[RPBE on rescaled rev-vdW-DF2 geometries] single As dopant replacing a host atom 4.2 Å under the Ru(0001) surface (remark: the same calculation in rev-vdW-DF2 missed its lab check on pure metals): formation energy of substitutional As at the Ru site relative to AsH3(g) − 3/2 H2(g) and Ru(s) = 0.48 eV
[r2SCAN+rVV10] MeCHO adsorbed on diamond(100)-(2×1), with one H on each dimer atom, intact molecule, surface coverage 0.99 nm^-2: surface deformation energy = 0.00 eV, deformation energy of the adsorbate = 0.00 eV, interaction energy of the deformed adsorbate and surface = -0.26 eV, ΔE_c,nl on adsorption (nonlocal dispersion term) = -0.18 eV
[ωB97M-V//ωB97X-D3(BJ)] gas-phase dissociation 1-C6H12⁺ → nPr + allyl⁺, parent molecule: 1-hexene, allyl: allyl radical (remark: not checked against measurements): dissociation energy at 0 K = 1.98 eV
[a collision-limit estimate on ωB97M(2)//PBE0-D3(BJ)] the gas-phase reaction Zr(NEt2)(OMe)3 → Zr(OMe)3 + NEt2 (remark: not checked against measurements): log10(k∞,max/s⁻¹) at 200 °C = -19.0, log10(k∞,max/s⁻¹) at 300 °C = -12.1, log10(k∞,max/s⁻¹) at 400 °C = -7.3